optB88-vdW gives Y2LuAu5 (Amm2) (remark: doubtful: the cell and its end members may not have kept one structure) a mixing energy relative to Y3Au5 and Lu3Au5 in the P-62m structure of -2.585 meV/atom.